Simulation summary

lanthanum beryllium chromium sulfide La3BeCrS7 (space group P63, no. 173) | DFT-r2SCAN (remark: without LO-TO splitting) | highest phonon wavenumber at q = 0 (without LO–TO splitting): 528 1/cm
In2Ga3As3S3 (space group Pmm2, no. 25), electrons in the conduction band | r²SCAN + spin-orbit coupling | Seebeck coefficient S at T = 300 K and doping concentration 1e+18 cm⁻³: -236 uV/K | Seebeck coefficient S at T = 300 K and doping concentration 1e+19 cm⁻³: -84 uV/K | Seebeck coefficient S at T = 300 K and doping concentration 1e+20 cm⁻³: -34 uV/K
GeSi2As3 (space group C2/m, no. 12), at a temperature of 600 K | r²SCAN+rVV10 | 50% quantile of the κL-weighted phonon frequency distribution for a 100 nm grain size: 72 1/cm | 90% quantile of the κL-weighted phonon frequency distribution for a 100 nm grain size: 131 1/cm
CaLa4Si3O13 (space group P63, no. 173) | DFT-r2SCAN | Kurtz–Perry effective second-harmonic generation coefficient dKP: 0.52 pm/V | largest second-harmonic generation d coefficient for all-parallel polarisations: 0.92 pm/V | Miller δ: 0.032 pm/V
Zr3TiS8 (space group R-3m), electrons | r²SCAN + spin-orbit coupling (remark: The undoped crystal's own electrons and holes change the coefficient by 10 μV/K or more up to 10¹⁸ per cm³ at 600 K and up to 10¹⁹ at 900 K, and the second set's often at heavier doping and lower temperature too. Those values hang on the gap, and on giving electrons and holes the same relaxation time. r2SCAN usually makes a gap too narrow. HSE06 gives these bands a gap of 1.28 eV) | maximum power factor per unit relaxation time (PF/τ) at 300 K: 13 ×10¹⁰ W/(m K² s) | maximum power factor per unit relaxation time (PF/τ) at 600 K: 39 ×10¹⁰ W/(m K² s) | maximum power factor per unit relaxation time (PF/τ) at 900 K: 60 ×10¹⁰ W/(m K² s)
Cs2S (space group Pnma), electrons | r²SCAN + spin-orbit coupling | Seebeck coefficient S at T = 300 K and doping concentration 1e+18 cm⁻³: -367 uV/K | Seebeck coefficient S at T = 300 K and doping concentration 1e+19 cm⁻³: -186 uV/K | Seebeck coefficient S at T = 300 K and doping concentration 1e+20 cm⁻³: -84 uV/K | Seebeck coefficient S at T = 300 K and doping concentration 1e+21 cm⁻³: -23 uV/K
calcium arsenide CaAs3 (space group P-1, no. 2) | r²SCAN + spin-orbit coupling (remark: The undoped crystal's own electrons and holes change the coefficient by 10 μV/K or more up to 10¹⁹ per cm³ at 300 K, up to 10²⁰ at 600 K and up to 10²⁰ at 900 K, and the second set's often at heavier doping and lower temperature too. Those values, of which some even have their sign reversed, hang on the overlap, and on giving electrons and holes the same relaxation time. r2SCAN can close a real gap) | intrinsic σ/τ at 300 K: 2.2 ×10¹⁸ per Ω m s | intrinsic σ/τ at 600 K: 4.9 ×10¹⁸ per Ω m s | intrinsic σ/τ at 900 K: 8.5 ×10¹⁸ per Ω m s
Ti2Si (space group P-62m) | DFT-r2SCAN | vibrational free energy F_vib at T = 50 K: 49 meV/atom | vibrational free energy F_vib at T = 100 K: 48 meV/atom | vibrational free energy F_vib at T = 200 K: 38 meV/atom | vibrational free energy F_vib at T = 298 K: 20 meV/atom | vibrational free energy F_vib at T = 600 K: -77 meV/atom | vibrational free energy F_vib at T = 1000 K: -264 meV/atom
SrSiP2 (space group I-42d, no. 122) | DFT-r2SCAN | electron Fröhlich coupling constant: 0.903 | e⁻ polaron binding energy: 25 meV | polaron effective mass m*p (electron): 0.63 m_0 | hole Fröhlich coupling constant: 0.788 | Eb (hole polaron): 23 meV | polaron mass for holes: 0.51 m_0
CdSeO4 (space group Pmn21) | DFT-HSE06 | ion-clamped dielectric constant: 3.13 | RI: 1.77 | birefringence Δn: 0.010 | normal-incidence reflectivity from ε∞: 0.077 | electronic contribution to the polarizability: 8.05 Å³ per formula unit
Mg3Se2S (space group Immm), at 300 K | DFT-r2SCAN | median mean free path of heat carriers: 68 nm | median speed of heat-carrying phonons: 3.4 km s⁻¹ | median phonon scattering time for heat-carrying modes: 24 ps
CsSrF3 (space group Pm-3m), electrons | HSE06 + spin-orbit coupling | Seebeck coefficient S at T = 300 K and doping concentration 1e+18 cm⁻³: -395 uV/K | Seebeck coefficient S at T = 300 K and doping concentration 1e+19 cm⁻³: -205 uV/K | Seebeck coefficient S at T = 300 K and doping concentration 1e+20 cm⁻³: -64 uV/K